Formula & Symmetry & System & Functional & Remark & Result & experimental value \\
\hline
HfZr3C2N2 & Cm & - & PET-MAD-S 1.6 (machine-learned potential) & - & bulk modulus 222 GPa & - \\
InGaSe2 & #186 & - & PBE+D3(BJ) & - & mean electron mass 0.08 m_e & - \\
Hf2Br3Cl3 & #8 & under biaxial strain of +2% in the (001) plane & PBE+D3(BJ) & - & density of states within about 0.2 eV of the Fermi level 0.704 states/eV per atom; energy relative to the unstrained cell 4.785 meV/atom; mean in-plane stress, positive in tension 1.461 GPa & - \\
IrNi3Ge2Si2 & #6 & under biaxial strain of +3% in the (001) plane & PBEsol & - & density of states within about 0.2 eV of the Fermi level 0.318 states/eV per atom; energy relative to the unstrained cell 18.08 meV/atom; mean in-plane stress, positive in tension 7.081 GPa & - \\
MoCo2NiSi8 & R3m & - & SevenNet-l3i5 (machine-learned potential) & without LO-TO splitting & top optical phonon 440 cm-1 & - \\
Na4FeO3 & #9 & ferromagnetic & PBEsol & - & largest spin moment on one atom 3.284 μB & - \\
orthorhombic Ba2LaCu3O7 & - & - & PBE & doubtful & density of states within about 0.4 eV of the Fermi level 0.370 states/eV per atom & - \\
TaWTi2Si4 & #25 & under biaxial strain of +1% in the (100) plane & PET-OMat-S (machine-learned potential) & - & volume 15.3 Å³/atom & - \\
Li2CuBi & #225 & at 4 GPa & PBEsol & - & density of states within about 0.2 eV of the Fermi level 0.314 states/eV per atom; mean Fermi velocity 7.768 10⁵ m/s & - \\
Ta3CN2 & #38 & - & PBE & - & longest distance from Ta to its first shell of neighbours 2.195 Å & - \\
CuGaSiO4 & #9 & under biaxial strain of +3% in the (001) plane & optB88-vdW & - & computed band gap 0.85 eV & - \\
GaAlS3 & #9 & (001)-plane biaxial strain: +1.5%, cell clamped out of plane & PBE0@PBE & - & computed band gap 4.03 eV & - \\
In2Ge2O7 & Fd-3m & - & PBEsol+D3(BJ) & - & hole mass (harmonic mean over directions) 1.757 m_e & - \\
TiMoRu3Co3 & P-4m2 & - & MACE-MPA-0 (machine-learned potential) & - & bulk modulus 227 GPa & - \\
Mo2S3Se & #164 & P-3m1 ordering, 5% unlike pairs & PBE+D3(BJ) & - & density 5.687 g/cm³; mean distance to the nearest neighbour 2.421 Å; lattice constant a 3.179 Å; lattice constant c 24.49 Å & - \\
HfZrTi2O8 & #3 & +1% uniaxial strain parallel to [010] & r2SCAN & - & volume 11.4 Å³/atom & - \\
Hf2ZrTaSe8 & P2/m & -1% uniaxial strain along [010] & r2SCAN & doubtful & density of states within about 0.4 eV of the Fermi level 0.238 states/eV per atom & - \\
HfZrO4 & #7 & under biaxial strain of +1% in the (100) plane & PBEsol & - & hole mass (harmonic mean over directions) 2.598 m_e; energy relative to the unstrained cell 2.679 meV/atom; mean in-plane stress, positive in tension 3.737 GPa & - \\
NaLaZr2O6 & Fm-3m & - & PBEsol & - & computed band gap 2.83 eV & - \\
Sc2AlGaN4 & Cm & - & PET-OMat-S (machine-learned potential) & without LO-TO splitting & top optical phonon 674 cm-1 & - \\
LiSbSe2 & P3m1 & - & HSE06 & - & computed band gap 0.65 eV & - \\
Au & - & - & r2SCAN & - & bulk modulus 156 GPa & bulk modulus 166 GPa (298 K) \\
zinc-blende AlP & F-43m & -1% biaxial strain in the (110) plane & HSE06 & - & computed band gap 2.23 eV & unstrained AlP (F-43m): band gap 2.45 eV (300 K) \\
GeCO4 & Cc & - & PBE & - & energy of formation -1.21 eV/atom & - \\
TaWS2Se2 & P3m1 & - & LDA & - & volume 18.8 Å³/atom & - \\
Co2NiIn & I4/mmm & - & rVV10 & - & density of states within about 0.2 eV of the Fermi level 1.335 states/eV per atom; mean Fermi velocity 2.220 10⁵ m/s; spin polarisation near the Fermi level -73.22 %; largest spin moment on one atom 1.440 μB & - \\
delafossite-type CuTaN2 & - & - & PBE & doubtful & mean electron mass 0.34 m_e & - \\
Y3LuO6 & R3 & +3.6% biaxial strain in the (0001) plane & MACE-MPA-0 (machine-learned potential) & - & energy relative to the unstrained cell 33.90 meV/atom; mean in-plane stress, positive in tension 10.21 GPa & - \\
Y2Sc5AlN8 & #123 & - & r2SCAN & - & elastic Debye temperature 806.4 K & - \\
MoWSe4 & - & sheet & LDA & - & electron affinity 5.20 eV & - \\
SrO & - & two-dimensional structure & PBEsol & - & ionization energy 3.32 eV & - \\
Sc2YN3 & I4/mmm & +1.6% biaxial strain in the (001) plane, other dimensions held & LDA & - & computed band gap 0.00 eV & - \\